## α-cristobalite SiO₂(101) slab bearing 4.9 single silanols (≡Si-OH) per square nanometer of surface, band of the torsion of OH bonded to Hf (one mode per cell) at the reacting site before the step Hf-O-H* + GaMe3 → Hf-O-GaMe2* + CH4 (earlier: HfCl4 binds at O-H and loses Cl as HCl, then H2O replaces the grafted group's Cl with OH, releasing HCl (three times)), cell area 1.6 nm²
rev-vdW-DF2 results
remark: such values missed their lab check in r2SCAN+rVV10; less sure, as it couples to atoms that were held
harmonic wavenumber: 419 cm-1